Computed values

hybrid DFT (HSE06) predicts that a neutral Ga-on-Zn antisite in Ca6ZnGa (I4/mmm) (32-atom cell) has a density of states within about 0.4 eV of the Fermi level of 0.596 states/eV per atom.
BLYP predicts that tetragonal RuIrO4 (I41md, tetragonal) has an energy of formation of -1.19 eV/atom.
r2SCAN+SOC predicts that the (001) surface of WTaAs3 (C2/m) (8.0 Å film) (remark: doubtful: it includes the strain energy of another functional's geometry) has a surface energy of 1.23 J/m2.
hybrid DFT (HSE06) predicts that hexagonal Zr3Ti3Sn2Pb (P-62m, hexagonal) has a volume of 20.8 Å³/atom.
EAM (force field) gives the (100) surface of MoCo2Pt (I-4m2) (3.7 Å film) a surface energy of 2.33 J/m2.
optB86b-vdW predicts that Re substituting for Pd in L12 FePd3 (Pm-3m) (1 in 24) (remark: doubtful: it includes the strain energy of another functional's geometry) has a substitution energy of 1.03 eV.
DFT (PBEsol) predicts that a Sb-for-Sn substitution (Sb_{Sn}) (site 4 of 4) in monoclinic Ag9Cu3Sn4 (Pm, monoclinic) (1-in-8 replacement) has a density of states within about 0.4 eV of the Fermi level of 0.280 states/eV per atom.
DFT (r2SCAN) gives monoclinic GeSi13C2 (Cm, monoclinic) a density of states within about 0.4 eV of the Fermi level of 0.083 states/eV per atom.
DFT (PBEsol) gives a neutral vacant Pt site (Va_{Pt}) (site 1 of 4) in tetragonal CrPt9Cu2 (P4/mmm, tetragonal) (48-atom host supercell) a mean outward shift of the defect site's first shell of neighbours of -0.071 Å and a largest shift of a host atom of 0.091 Å.
DFT (PBEsol) predicts that orthorhombic SrMg2O3 (010) (Immm, orthorhombic) (6.2 Å thick film) has an electron affinity of 1.91 eV.
HSEsol predicts that Ir substituting for Co in Sc3CoAl5 (Amm2) (1 in 4) has a density of states within about 0.4 eV of the Fermi level of 0.355 states/eV per atom.
DFT (r2SCAN) gives orthorhombic ScAgSe2 (001) (P212121, orthorhombic) (13.1 Å thick film) a computed band gap of 1.11 eV.
DFT (LDA) gives YInO3 (Pnma) (remark: doubtful: it includes the strain energy of another functional's geometry) an energy of formation of -2.83 eV/atom.
r2SCAN+D3(BJ) predicts that a 2D form of trigonal Hf3S5Te (P31m, trigonal) (4 ML) has a hole mass (harmonic mean over directions) of 0.276 m_e.
HSEsol predicts that rhombohedral CsLaTe2 (11-20) (R-3m, rhombohedral) (7.0 Å thick film) has a computed smallest direct gap of 1.814 eV.
DFT (r2SCAN) gives orthorhombic Ca2Ir3NiGe4 (C222, orthorhombic) a lattice constant a of 5.853 Å, a lattice constant b of 5.859 Å and a lattice constant c of 10.29 Å.
DFT (r2SCAN) predicts that CsKLiSb (P21/m) has a volume of 38.8 Å³/atom.
EV93 predicts that a neutral vacant N site (Va_{N}) (next to 4 Hf and 2 Ti) in tetragonal HfZrTi2N4 (P4/mmm, tetragonal) (32-atom host supercell) has a density of states within about 0.4 eV of the Fermi level of 0.447 states/eV per atom.
hybrid DFT (HSE06) gives trigonal RbTlS (P3m1, trigonal) a lattice constant a of 4.365 Å and a lattice constant c of 6.440 Å.
hybrid DFT (HSE06) gives tetragonal Ga3NP2 (100) (I-4m2, tetragonal) (7.3 Å thick film) a computed band gap of 1.38 eV.
optPBE-vdW predicts that PdNi2InSb (P3m1) has a density of states within about 0.4 eV of the Fermi level of 0.532 states/eV per atom.
hybrid DFT (HSE06) gives the (100) surface of CaIr2In7 (I4/mmm) (9.1 Å film) a work function of 4.03 eV.
HSEsol predicts that tetragonal Au3In4Sn2 (100) (I-4m2, tetragonal) (9.3 Å thick film) has a work function of 4.43 eV.
PBEsol+SOC gives cubic perovskite strontium metasilicate a computed widest gap near the Fermi level of 2.936 eV and a computed gap between filled and empty levels of 2.936 eV.
DFT (r2SCAN) predicts that tetragonal Ir5Co4 (I4/mmm, tetragonal) (remark: not the ground state) has a density of states within about 0.2 eV of the Fermi level of 1.104 states/eV per atom, a spin polarisation near the Fermi level of -12.75 % and a largest spin moment on one atom of 1.974 μB.
EV93 predicts that trigonal CaCu2S2 (P-3m1, trigonal) has a computed smallest direct gap of 1.527 eV.
DFT (LDA) gives P substituting for Se (site 4 of 6) in ZrSn4S4Se6 (P3m1) (1 in 18) (remark: doubtful: the moment doesn't fit the electron count, so bands are partly filled on this k-mesh) a net spin moment of the cell of 0.760 μB and a largest spin moment on one atom of 0.097 μB.
WC gives rhombohedral VFe4AlSi2 (11-20) (R-3m, rhombohedral) (7.8 Å thick film) (remark: doubtful) a work function of 4.75 eV.
DFT (r2SCAN) predicts that hexagonal Pd6InBi2 (10-10) (P-62m, hexagonal) (13.0 Å thick film) has a density of states within about 0.2 eV of the Fermi level of 0.324 states/eV per atom.
DFT (PBEsol) gives a Cd-for-Hg substitution (Cd_{Hg}) in monoclinic HgZn2Se3 (Cc, monoclinic) (1-in-6 replacement) a substitution energy of -0.74 eV.
PET-MAD-S 1.6+D3(BJ) (machine-learned potential) predicts that a 2D form of monoclinic HfSn4SSe9 (Cm, monoclinic) (2 ML) has a cleavage energy of 0.32 J/m2.
mTASK gives a 2D form of monoclinic WSTe (Pm, monoclinic) (2 ML) an electron affinity of 3.35 eV.